DFT results

A surface N atom (bonded to H and 2 Si; 0.1 Å below the adsorbate-free surface's top heavy atom) beside reacted HBr (split into Br (on Si) and H (on N)) on β-Si3N4 (10-10) surface without adsorbates (adsorbed at a surface density of 0.76 × 10¹⁴ per cm²) was studied in HSE06 ΔSCF on r²SCAN+rVV10 geometries (remark: its lab check passed, but had no case like this; other products may be lower), where its BE(N 1s) relative to E_vac of the surface prior to adsorption (single-line experimental calibration) equals 403.44 eV and its N 1s binding energy shift relative to the substrate peak equals -0.15 eV.
Within PBEsol ΔSCF on r²SCAN+rVV10 geometries, an N atom (in C12H33HfN4; bonded to 2 C and Hf, and to Hf of the surface) of reacted Hf(NEtMe)4 (turned into C12H33HfN4 (with H from the slab, on Hf and O)) on hydroxylated monoclinic HfO2(-111) slab carrying 2.3 terminal OH groups, 2.3 bridging OH groups and 2.3 H2O molecules per square nanometer of surface (adsorbed at a surface density of 0.76 × 10¹⁴ per cm²) (remark: its lab check passed, but had no case like this; other products may be lower) is found to have a BE(N 1s) relative to E_vac of the surface prior to adsorption (single-line experimental calibration) of 402.73 eV.